At the r2SCAN + Boltzmann transport with electron-phonon scattering level, L21 Cu<sub>2</sub>InZr (remark: this method missed its lab check on Hall coefficients for a constant mean free path) shows an ordinary Hall coefficient R<sub>0</sub> in the weak-field limit at 295 K (negative for electron-like carriers) of -2.42 ×10⁻¹⁰ m³/C and a phonon-limited Hall mobility μ<sub>H</sub> at 295 K of 16 cm2/V·s.

At the PBEsol + Boltzmann transport with a constant mean free path level, Al<sub>4</sub>CoLa (Pmma) (r2SCAN-optimized geometry with lattice parameters b < c < a) (remark: the same calculation in r2SCAN missed its lab check; a component's sign depends on the scattering that is assumed) shows an ordinary low-field Hall coefficient R<sub>H</sub> for B ∥ a at 295 K (negative for electrons) of -11.0 ×10⁻¹⁰ m³/C, an ordinary low-field Hall coefficient R<sub>H</sub> for B ∥ b at 295 K (negative for electrons) of 0.064 ×10⁻¹⁰ m³/C, an initial slope dρ_H/dB of the ordinary Hall resistivity at 295 K for B ∥ c (negative if electron-like) of -2.51 ×10⁻¹⁰ m³/C and a low-field ordinary Hall constant at 295 K, averaged over field directions (positive if hole-like) of -4.47 ×10⁻¹⁰ m³/C.

According to PBEsol + Boltzmann transport with a constant relaxation time, B2 ScAg (Pm-3m) (r2SCAN structure) (remark: the same calculation in r2SCAN missed its lab check on Hall coefficients for a constant mean free path) has an ordinary Hall coefficient R<sub>0</sub> in the weak-field limit at 295 K (negative for electron-like carriers) of 0.479 ×10⁻¹⁰ m³/C.

At the r2SCAN with spin–orbit coupling + Boltzmann transport with a constant relaxation time level, HfBeSi (P63/mmc) (r2SCAN structure) (remark: the same calculation in r2SCAN missed its lab check on Hall coefficients for a constant mean free path; a component's sign depends on the scattering that is assumed) shows an ordinary low-field Hall coefficient R<sub>H</sub> for B ∥ a at 295 K (negative for electrons) of 51.2 ×10⁻¹⁰ m³/C, an initial slope dρ_H/dB of the ordinary Hall resistivity at 295 K for B ∥ c (negative if electron-like) of -14.6 ×10⁻¹⁰ m³/C and a low-field ordinary Hall constant at 295 K, averaged over field directions (positive if hole-like) of 29.3 ×10⁻¹⁰ m³/C.

At the r2SCAN with spin–orbit coupling + Boltzmann transport with a constant relaxation time level, HfNi<sub>3</sub> (P6<sub>3</sub>/mmc) (r2SCAN-relaxed structure) (remark: the same calculation in r2SCAN missed its lab check on Hall coefficients for a constant mean free path; the mean Hall coefficient's sign depends on the scattering that is assumed; so anisotropic that a polycrystal's value can lie far from the mean) shows an ordinary low-field Hall coefficient R<sub>H</sub> for B ∥ a at 295 K (negative for electrons) of 20.0 ×10⁻¹⁰ m³/C, an initial slope dρ_H/dB of the ordinary Hall resistivity at 295 K for B ∥ c (negative if electron-like) of 55.6 ×10⁻¹⁰ m³/C and a low-field ordinary Hall constant at 295 K, averaged over field directions (positive if hole-like) of 31.9 ×10⁻¹⁰ m³/C.

At the r2SCAN + Boltzmann transport with a constant relaxation time level, Heusler Pd2ScAl (Fm-3m) (r2SCAN structure) (remark: this method missed its lab check on Hall coefficients for a constant mean free path; the lattice has imaginary phonons at 295 K in one or more functionals) shows an ordinary Hall coefficient R<sub>0</sub> in the weak-field limit at 295 K (negative for electron-like carriers) of 0.637 ×10⁻¹⁰ m³/C.

According to r2SCAN + Boltzmann transport with a constant relaxation time, Ni<sub>3</sub>Ta (P2<sub>1</sub>/m) (r²SCAN geometry, a < b < c setting) (remark: this method missed its lab check on Hall coefficients for a constant mean free path; the mean Hall coefficient's sign depends on the scattering that is assumed; so anisotropic that a polycrystal's value can lie far from the mean) has a low-field ordinary Hall constant at 295 K, averaged over field directions (positive if hole-like) of 4.09 ×10⁻¹⁰ m³/C.

At the LAK + Boltzmann transport with a constant relaxation time level, PSc<sub>3</sub> (Pnma) (r2SCAN-optimized geometry with lattice parameters c < a < b) (remark: the same calculation in r2SCAN missed its lab check on Hall coefficients for a constant mean free path; the mean Hall coefficient's sign depends on the scattering that is assumed) shows an ordinary low-field Hall coefficient R<sub>H</sub> for B ∥ a at 295 K (negative for electrons) of 10.3 ×10⁻¹⁰ m³/C, an ordinary low-field Hall coefficient R<sub>H</sub> for B ∥ b at 295 K (negative for electrons) of -7.36 ×10⁻¹⁰ m³/C, an initial slope dρ_H/dB of the ordinary Hall resistivity at 295 K for B ∥ c (negative if electron-like) of 34.7 ×10⁻¹⁰ m³/C and a low-field ordinary Hall constant at 295 K, averaged over field directions (positive if hole-like) of 12.6 ×10⁻¹⁰ m³/C.

According to r2SCAN + Boltzmann transport with a constant mean free path, BaCd (Pm-3m) (r2SCAN-relaxed structure) (remark: this method missed its lab check) has an ordinary Hall coefficient R<sub>0</sub> in the weak-field limit at 295 K (negative for electron-like carriers) of 1.84 ×10⁻¹⁰ m³/C.

At the r2SCAN with spin–orbit coupling + Boltzmann transport with a constant relaxation time level, B<sub>8</sub>Nb<sub>7</sub>Ru<sub>6</sub> (P6/m) (r2SCAN-relaxed structure) (remark: the same calculation in r2SCAN missed its lab check on Hall coefficients for a constant mean free path; a component's sign depends on the scattering that is assumed; so anisotropic that a polycrystal's value can lie far from the mean) shows an ordinary low-field Hall coefficient R<sub>H</sub> for B ∥ a at 295 K (negative for electrons) of -1.91 ×10⁻¹⁰ m³/C, an initial slope dρ_H/dB of the ordinary Hall resistivity at 295 K for B ∥ c (negative if electron-like) of -47.1 ×10⁻¹⁰ m³/C and a low-field ordinary Hall constant at 295 K, averaged over field directions (positive if hole-like) of -17.0 ×10⁻¹⁰ m³/C.

According to r2SCAN with spin–orbit coupling + Boltzmann transport with a constant mean free path, Zr5Sn3 (P63/mcm) (r2SCAN structure) (remark: the same calculation in r2SCAN missed its lab check; a component's sign depends on the scattering that is assumed) has an ordinary low-field Hall coefficient R<sub>H</sub> for B ∥ a at 295 K (negative for electrons) of -1.28 ×10⁻¹⁰ m³/C, an initial slope dρ_H/dB of the ordinary Hall resistivity at 295 K for B ∥ c (negative if electron-like) of 10.8 ×10⁻¹⁰ m³/C and a low-field ordinary Hall constant at 295 K, averaged over field directions (positive if hole-like) of 2.73 ×10⁻¹⁰ m³/C.

According to PBEsol + Boltzmann transport with a constant relaxation time, Ru<sub>5</sub>Si<sub>3</sub> (Pbam) (r2SCAN-optimized geometry with lattice parameters c < a < b) (remark: the same calculation in r2SCAN missed its lab check on Hall coefficients for a constant mean free path; the mean Hall coefficient's sign depends on the scattering that is assumed; so anisotropic that a polycrystal's value can lie far from the mean) has an ordinary low-field Hall coefficient R<sub>H</sub> for B ∥ a at 295 K (negative for electrons) of -0.624 ×10⁻¹⁰ m³/C, an ordinary low-field Hall coefficient R<sub>H</sub> for B ∥ b at 295 K (negative for electrons) of 1.19 ×10⁻¹⁰ m³/C, an initial slope dρ_H/dB of the ordinary Hall resistivity at 295 K for B ∥ c (negative if electron-like) of -0.823 ×10⁻¹⁰ m³/C and a low-field ordinary Hall constant at 295 K, averaged over field directions (positive if hole-like) of -0.087 ×10⁻¹⁰ m³/C.